Calculated properties

Calculations on trigonal ordered Hg0.75Zn0.25S0.75Se0.25 [P3m1, trigonal] with DFT (PBEsol) yield an average volume per atom of 24.6 Å^3/atom.